Simulation summary

We ran r2SCAN on a (11-20)-oriented surface of Chevrel-phase Mo6SmS8 and found that its surface formation energy is 0.59 J/m².
When VFeSbO6 in P4_2nm, No. 102 is calculated with HSE06, the E_f is -1.90 eV atom⁻¹.
We ran r2SCAN on Mg17TlAl11 in Cm and found that its mass density is 2.61 g/cc, its formation energy ΔE_cp relative to the most competing phases is 15 meV atom⁻¹, its cohesive energy (E_coh) is 2.44 eV atom⁻¹ and its DOS at the Fermi level is 0.32 per eV per atom.
When a (101)-oriented surface of CuLa in Pnma, No. 62 is calculated with the study of adsorption in BEEF-vdW (on RPBE's structures), the BEEF-vdW ensemble uncertainty in the O adsorption energy is 0.36 eV.
When Mo32C15F in P2, No. 3 (spin polarisation off) is calculated with r2SCAN, the E_f is -0.11 eV atom⁻¹.
We ran r2SCAN on Ga5AgRh6 in Cmmm, No. 65 and found that its mass density is 10.74 g/cc, its formation energy ΔE_cp relative to the most competing phases is 1 meV atom⁻¹, its cohesive energy (E_coh) is 4.75 eV atom⁻¹ and its DOS at the Fermi level is 0.23 per eV per atom.
When Ir4Sc5Si10 in P4/mbm, No. 127 is calculated with r2SCAN, the G is 65 GPa and the Young's modulus of elasticity is 171 GPa.
We ran r2SCAN+rVV10 on MgZn3Te4 in P-43m and found that its atomic volume is 29.5 Å³ per atom.
When a (10-12)-oriented surface of TiAs in P6_3/mmc, No. 194 is calculated with r2SCAN, the electron work function is 3.59 eV.
We ran r2SCAN on SnGaInO5 in Pnma, No. 62 and found that its mass density is 6.11 g/cc, its formation energy ΔE_cp relative to the most competing phases is 92 meV atom⁻¹ and its cohesive energy (E_coh) is 4.68 eV atom⁻¹.
When Ho4Ge5Si2 in P2/m, No. 10 is calculated with r2SCAN (remark: 4f moments left out), the net spin moment is 0.00 μ_B/atom.
We ran r2SCAN+rVV10 on Y5AsSe4 in Immm, No. 71 and found that its net spin moment is 0.00 μ_B/atom.
We ran r2SCAN on a (11-2)-oriented surface of Ni7Tc3 in C2/m, No. 12 and found that its molecular H2 adsorption energy (DFT, r2SCAN) is -0.66 eV.
When NbTe5 in Cmcm is calculated with r2SCAN, the E_f is -0.27 eV atom⁻¹.
When S_i in TaSnO3 in C2, No. 5 is calculated with a hydrogen-like model (on r2SCAN's band mass) (remark: a hydrogen-like estimate), the donor ionization energy ΔE_D from the conduction band edge is 0.00 eV and the depth of the defect's deepest level from the nearer band edge is 0.00 eV.
We ran r2SCAN on a (110)-oriented surface of Al4Ta11 in P4_2/mnm, No. 136 and found that its surface formation energy is 2.50 J/m².
We ran r2SCAN on the (118) surface of CoPt2 in I41/amd and found that its surface formation energy is 1.83 J/m².
When the (110) surface of chalcopyrite ZnSiP2 in I-42d is calculated with DD-RSH-CAM, as a correction to r2SCAN, the EA (DD-RSH-CAM) is 3.87 eV and the ionisation energy of the most stable surface (DD-RSH-CAM) is 5.90 eV.
When Ca2Rb3F7 in P4_2/mnm, No. 136 is calculated with r2SCAN, the atomic volume is 18.7 Å³ per atom.
We ran r2SCAN+rVV10 on the (0001) surface of K3Au3Sb2 in R-3m and found that its surface formation energy is 0.31 J/m².
Measurements on Ca2GeO4 (α) find a density of 3.62 g/cm³. We ran HSE06 on Ca2GeO4 in Fd-3m, No. 227 and found that its calculated smallest direct gap is 4.15 eV, its mass density is 3.98 g/cc and its formation energy ΔE_cp relative to the most competing phases is 166 meV atom⁻¹.
When Ga2TeS2 in Cc, No. 9 is calculated with r2SCAN+rVV10, the E_f is -0.62 eV atom⁻¹.
We ran r2SCAN+rVV10 on neutral V_Br in CsAsBr4 in C2/m, No. 12 and found that its ΔM_tot per vacancy is 1 μ_B.
We ran r2SCAN+rVV10 on Pd_i in ordered CdSe0.25S0.75 in Pmn2_1, No. 31 and found that its binding energy for single-Pd insertion is -1.19 eV, its relaxation volume of one Pd interstitial is 7.8 Å^3 and its M_tot(host cell + one Pd atom) − M_tot(host cell) is 0.00 μ_B.